{"compound": "AuAsS4", "space_group": "C2/c", "method": "OFR2", "effective mass of electrons [m0]": 1.07}
{"compound": "Ni3Pt3Co2", "space_group": "Cm", "method": "DFT (PBEsol)", "magnetization M [Bohr magnetons per atom]": 0.81}
{"compound": "Sn3Pb2ZnTe5Se", "space_group": "Cm", "method": "DFT (r2SCAN)", "remark": "doubtful", "hole effective mass (harmonic mean over directions) [m0]": 0.266}
{"compound": "ZrCuAl", "space_group": "Imma", "system": "-1.5% uniaxial strain along [010]", "method": "DFT (PBEsol)", "mean atomic volume [Å^3/atom]": 15.8}
{"compound": "ZnMgC2N4", "space_group": "R-3m", "method": "mBEEF", "computed band gap E_g [eV]": 3.53}
{"compound": "PuGe2", "space_group": "P6/mmm", "method": "DFT-LDA", "remark": "not the ground state", "magnetization M [Bohr magnetons per atom]": 1.83}
{"compound": "TaVSiC3", "space_group": "P3m1", "method": "PBEsol+DMFT", "maximum PM-phase persistent d-shell moment [μ_B]": 0.194, "max. instantaneous d moment [μ_B]": 1.702, "mass enhancement factor": 1.114}
{"compound": "SnP2O6F2", "space_group": "P-3", "method": "optPBE-vdW", "remark": "doubtful", "hole effective mass (harmonic mean over directions) [m0]": 3.447}